- (1 0 0) GeSiTe3 surface (No. 14): DFT-r2SCAN valence band maximum below the vacuum level 5.2 eV
- Mn3FeGe2 (No. 72): r²SCAN+rVV10 maximum local magnetic moment 3.68 Bohr magnetons, magnetisation μ0M 0.00 T, absolute DOS spin polarization at EF 0.00 %, min(E_non-FM) − EFM -7 meV per magnetic atom
- (1 1 6) chalcopyrite CdSnP2 surface (No. 122): r²SCAN+rVV10 surface formation energy 0.9 J/m²
- TiMoN2 (No. 59): DFT-r2SCAN B0 331 GPa
- Li2TeCl6 (No. 150): DFT-HSE06 calculated band gap Eg 3.8 eV
- half-Heusler ZrPdSn, neutral vacant Pd site: r²SCAN+rVV10 total magnetic moment change ΔM upon vacancy formation 0.00 Bohr magnetons
- wurtsalt ZnZrN2 (No. 156): r²SCAN+rVV10 volumetric mass density 6.27 g/cc, signed distance to the hull of all other phases (positive above) -53 meV/atom, cohesive energy of the solid 5.48 eV per atom
- Hf4Co2In3Ga2 (No. 10): DFT-r2SCAN ΔEf -0.4 eV per atom
- La16Bi15GaO48 (No. 146): DFT-HSE06 magnetic moment per atom 0.0 μB per atom
- LiFe2F6 (P42nm): r²SCAN+U magnetic moment per atom 0.0 μB per atom
- Cr47C48P (No. 189): DFT-PBEsol volumetric mass density 6.55 g/cc, signed distance to the hull of all other phases (positive above) 95 meV/atom, DOS(EF) 0.33 per eV per atom
- zinc-blende GaBi: r²SCAN+rVV10 magnetic moment per atom 0.0 μB per atom
- InGaO2 (R-3m): DFT-r2SCAN volumetric mass density 7.10 g/cc, signed distance to the hull of all other phases (positive above) 46 meV/atom, cohesive energy of the solid 4.34 eV per atom, DOS(EF) 0.02 per eV per atom
- ordered In0.125Ga0.875Sb (No. 216), interstitial S atom: r²SCAN+rVV10 (remark: with the framework broken) binding energy of a single interstitial S atom -0.77 eV
- (1 0 1) ordered Mg0.6Hg0.4Se surface (No. 5): r²SCAN+rVV10 surface formation energy 0.5 J/m²
- Ba4CaSn11O16 (Pm), (101) surface: DFT-r2SCAN surface formation energy 0.5 J/m²
- (1 3 0) Y2InSn3 surface (No. 65): DFT-r2SCAN surface formation energy 0.8 J/m²
- NiTe (No. 166): r²SCAN+rVV10 volumetric mass density 7.37 g/cc, signed distance to the hull of all other phases (positive above) 26 meV/atom, cohesive energy of the solid 3.89 eV per atom, DOS(EF) 0.68 per eV per atom; vs experiment: NiTe (NiAs type, P63/mmc): density 8.37 g/cm³ (powder, X-ray density); NiTe (P63/mmc): cohesive energy 660 kJ/mol, or 3.42 eV per atom (heats of formation)
- ZrS3 (P21/m): r²SCAN+rVV10 B0 43 GPa
- ordered Sc0.5Al0.5N (No. 33): DFT-r2SCAN volumetric mass density 3.42 g/cc, signed distance to the hull of all other phases (positive above) 177 meV/atom, cohesive energy of the solid 6.03 eV per atom
- Ag2In2Te3Se (No. 5): DFT-r2SCAN clamped-ion permittivity ε∞ computed with the r2SCAN functional 9.49
- Sn3Te4 (No. 166): r²SCAN+rVV10 volumetric mass density 6.47 g/cc, signed distance to the hull of all other phases (positive above) -1 meV/atom, cohesive energy of the solid 3.17 eV per atom, DOS(EF) 0.48 per eV per atom
- Mn2Ga3 (P4/mmm): DFT-r2SCAN maximum local magnetic moment 3.37 Bohr magnetons, magnetisation μ0M 0.00 T, absolute DOS spin polarization at EF 0.00 %, min(E_non-FM) − EFM -54.1 meV per magnetic atom
- MnFeAl (P63/mmc), (11-20) surface: DFT-r2SCAN (remark: perhaps lowered by a distortion) surface formation energy 1.9 J/m²
- (1 0 0) V6IrGa surface (No. 200): DFT-r2SCAN surface formation energy 2.7 J/m²
- (1 0 -1) Cu2ZnSnTe3Se surface (No. 8): DFT-r2SCAN surface formation energy 0.4 J/m²
- La2Zr2O7 (Fd-3m), (110) surface: the study of adsorption in HSE06 (starting from r²SCAN's structures) energy of adsorption of OH from the Heyd–Scuseria–Ernzerhof (HSE06) functional -0.64 eV
- Ti8GeSi7 (P-1), (1-11) surface: the study of adsorption in HSE06+D4 (starting from r²SCAN's structures) ΔE_ads of H (HSE06-D4) -0.35 eV
- LiAc2TaO6 (P21/c): DFT-r2SCAN volumetric mass density 9.10 g/cc, signed distance to the hull of all other phases (positive above) -28 meV/atom, cohesive energy of the solid 6.73 eV per atom
- DyAsTe (Pnma): r²SCAN+rVV10 modulus of elasticity in shear 50 GPa, E 123 GPa
- (0 0 1) Ca2CrO4 surface (No. 61): r²SCAN+U valence band maximum below the vacuum level 3.8 eV
- OsAl6 (No. 63): DFT-r2SCAN transport spin polarisation Pt (negative for minority spin) 0.00 %, minimum plasma frequency over all directions 1.84 eV, plasma frequency maximized over polarization directions 4.15 eV, ρλ product 26.0 10⁻¹⁶ Ω m², best-axis ρλ product 17.2 10⁻¹⁶ Ω m², ρλ along the worst axis 63.8 10⁻¹⁶ Ω m²